{"formula": "Ni2Al3", "sg": "P-3m1", "case": "interstitial Ni", "xc": "r2SCAN + transition-state theory with r2SCAN vibrations", "remark": "this method missed its lab check on diffusion in compounds", "log10 of the defect diffusivity in the basal plane in cm²/s at 300 °C": -24.3}